1. Cl2 F3 Na5 (R$\bar{3}$m, No. 166), at 3 GPa: TPSS calculated band gap 4.67 eV
2. Cd1 Mg2 S6 Zn3 (P3m1, No. 156): PBEsol calculated minimum direct energy gap 1.742 eV